DFT results

## aqueous cleavage of the Sn-O bond of Sn(OH)3-OGa(OH)2(H2O) (a cluster model of an oxide of In, Ga, Zn or Sn, such as IGZO or ITO) by OH⁻, 3 further explicit waters, etchant at 1 mol/L, hydrolysis
LC-ωPBE-D3(BJ)/SMD//B3LYP-D4 results
remark: this method missed its lab check; the change with temperature is unreliable; the metal has fewer neighbors than in many solids, so may react far more easily than its film; the metal may hold too few waters; ωB97M-V's barriers on metals are below measured ones; forms with a further bridge, which can be much lower, were left out
log₁₀(k_TST/s⁻¹) per bond (80 °C, [etchant] = 1 M): 5.9

## water attack facilitated by H3PO4(aq) on the SiN_x model cluster Si(NH2)2(OH)-NH2 with rupture of the Si–N bond, 3 further explicit waters, etchant at 1 mol/L, associative path
ωB97M-V/C-PCM//B3LYP-D4 results
remark: this method missed its lab check; the change with temperature is unreliable; ωB97M-V's Si-N barriers are far below those from measured etch rates
log₁₀(k_TST/s⁻¹) per bond (80 °C, [etchant] = 1 M): 9.4
log₁₀(k_TST/s⁻¹) per bond (160 °C, [etchant] = 1 M): 8.2

## aqueous reaction between the HF2⁻ anion and SiH(SiH3)2-H (a cluster analogue of silicon) that breaks the Si–H bond, 2 further explicit waters, etchant at 1 mol/L, associative path
PBE0-D3(BJ)/SMD//B3LYP-D4 results
remark: this method missed its lab check; the change with temperature is unreliable
log₁₀(k_TST/s⁻¹) per bond (80 °C, [etchant] = 1 M): 0.0

## the aqueous cleavage of the Si-O bond of Si((CH2)3NH2)(OH)2-OSiH3 (a cluster model of a low-k film or a silane's monolayer) by HF with H3O⁺, 3 further explicit waters, etchant at 1 mol/L, its parts already together, associative path
ωB97M-V/C-PCM//B3LYP-D4 results
remark: this method missed its lab check; the change with temperature is unreliable
log10(k_Eyring/s⁻¹) per bond at 80 °C with 1 mol/L pre-associated etchant: 7.0

## aqueous oxidation of the Si-H bond of SiH(SiH3)2-H (a cluster model of silicon) by H2O2 with H3O⁺, 3 further explicit waters, etchant at 1 mol/L, its parts already together, one-step oxidation
DLPNO-CCSD(T)/CBS//B3LYP-D4 plus ωB97M-V/SMD solvation results
remark: this method missed its lab check; the change with temperature is unreliable
log10(k_Eyring/s⁻¹) per bond at 80 °C with 1 mol/L pre-associated etchant: -8.0

## aqueous cleavage of the Si-O bond of Si(C2H5)(OH)2-OSiH3 (a cluster model of a low-k film or a silane's monolayer) by water (helped by H3PO4), 3 further explicit waters, etchant at 1 mol/L, associative path
PBE0-D3(BJ)/SMD//B3LYP-D4 results
remark: this method missed its lab check; the change with temperature is unreliable
log₁₀(k_TST/s⁻¹) per bond (80 °C, [etchant] = 1 M): -3.1
log₁₀(k_TST/s⁻¹) per bond (160 °C, [etchant] = 1 M): -2.4

## wet-etch step in which aqueous OH⁻ breaks the Si(OH)-Si bond at a Si(111)-like corner of the H-capped Si10 cage, 3 further explicit waters, etchant at 1 mol/L, direct path with no adduct
ωB97M-V/C-PCM//B3LYP-D4 results
remark: this method missed its lab check; the change with temperature is unreliable; a lower path may exist
log₁₀(k_TST/s⁻¹) per bond (80 °C, [etchant] = 1 M): 0.3

## HF2⁻-induced rupture of the Si–Cl bond of SiCl2(OH)-Cl in aqueous media, 3 further explicit waters, etchant at 1 mol/L, associative path
r2SCAN-D4/SMD//B3LYP-D4 results
remark: this method missed its lab check; the change with temperature is unreliable
log₁₀(k_TST/s⁻¹) per bond (80 °C, [etchant] = 1 M): 7.3

## aqueous cleavage of the Al-O bond of Al(OH)2(H2O)-OAl(OH)2(H2O) (a cluster model of Al2O3) by oxalic acid, 3 further explicit waters, etchant at 1 mol/L, a path on which the metal first binds the new group
LC-ωPBE-D3(BJ)/SMD//B3LYP-D4 results
remark: this method missed its lab check; the change with temperature is unreliable; the metal has fewer neighbors than in many solids, so may react far more easily than its film; the metal may hold too few waters; ωB97M-V's barriers on metals are below measured ones; forms with a further bridge, which can be much lower, were left out
log₁₀(k_TST/s⁻¹) per bond (80 °C, [etchant] = 1 M): 0.8

## breaking of the silicon–silicon bond in SiH(GeH3)2-SiH3 (a molecular model of SiGe) by reaction with liquid water, 3 further explicit waters, in pure water, direct path with no adduct
PBE0-D3(BJ)/SMD//B3LYP-D4 results
remark: this method missed its lab check; the change with temperature is unreliable
log10 of the per-bond transition state theory rate in s⁻¹ at 80 °C in pure H2O: -9.7
log10 of the per-bond transition state theory rate in s⁻¹ at 160 °C in pure H2O: -6.9

## Si–Si oxidation by HO2⁻(aq) in silicon modeled as the Si(OH)2F-SiH3 cluster, 3 further explicit waters, etchant at 1 mol/L, multistep oxidation
DLPNO-CCSD(T)/CBS//B3LYP-D4 plus ωB97M-V/SMD solvation results
remark: this method missed its lab check; the change with temperature is unreliable
log₁₀(k_TST/s⁻¹) per bond (80 °C, [etchant] = 1 M): 8.4

## Si(SiH3)F2-SiH3 + OH⁻ + N(CH3)4⁺ (aqueous Si–Si cleavage, Si cluster model), 3 further explicit waters, etchant at 1 mol/L, its parts already together, associative path
ωB97M-V/C-PCM//B3LYP-D4 results
remark: this method missed its lab check; the change with temperature is unreliable
log10(k_Eyring/s⁻¹) per bond at 80 °C with 1 mol/L pre-associated etchant: 6.5